AlIn$_{4}$GaS$_{6}$, 2D form | DFT-PBE | mean distance to the nearest neighbour 2.421 Å | height between the outermost atoms 4.980 Å | lattice constant a 6.622 Å | mean distance from the S site to its 3 nearest neighbours 2.484 Å
Ba$_{3}$HfTi$_{2}$O$_{9}$ in Amm2, +2.4% uniaxial strain along [001], other dimensions held | DFT-r2SCAN | mean distance to the nearest neighbour 2.110 Å | shortest distance from Ti to its first shell of neighbours 1.843 Å | longest distance from Ti to its first shell of neighbours 1.985 Å
4H-ZnS in P63mc, +1.6% biaxial strain in the (10-10) plane, other dimensions held | DFT-PBEsol | mean distance to the nearest neighbour 2.338 Å | shortest distance from Zn to its first shell of neighbours 2.337 Å | longest distance from Zn to its first shell of neighbours 2.351 Å
ordered CdSe$_{0.5}$Te$_{0.5}$ in R3m, on the lattice of Hg2SeTe | DFT-PBE | mean distance to the nearest neighbour 2.750 Å | mean distance from the Cd site to its 4 nearest neighbours 2.799 Å
LuTaS2Se2, sheet, +1% biaxial strain in its plane | DFT-PBEsol | mean distance to the nearest neighbour 2.516 Å | height between the outermost atoms 3.024 Å | shortest distance from Se to its first shell of neighbours 2.569 Å | longest distance from Se to its first shell of neighbours 2.779 Å
W$_{3}$NbS$_{4}$Te$_{4}$ in P3m1, +2.4% biaxial strain in the (0001) plane, other dimensions held | r2SCAN+D3(BJ) | mean distance to the nearest neighbour 2.554 Å | shortest distance from W to its first shell of neighbours 2.456 Å | longest distance from W to its first shell of neighbours 2.730 Å
TaWSe$_{4}$, 2D form | DFT-PBEsol | mean distance to the nearest neighbour 2.542 Å | height between the outermost atoms 3.386 Å | lattice constant a 3.356 Å | lattice constant b 5.815 Å | mean distance from the Se site to its 3 nearest neighbours 2.556 Å
tungsten disulphide (WS$_{2}$), 2D form, +1% biaxial strain in its plane | DFT-PBE | mean distance to the nearest neighbour 2.427 Å | height between the outermost atoms 3.121 Å | shortest distance from W to its first shell of neighbours 2.427 Å | longest distance from W to its first shell of neighbours 2.427 Å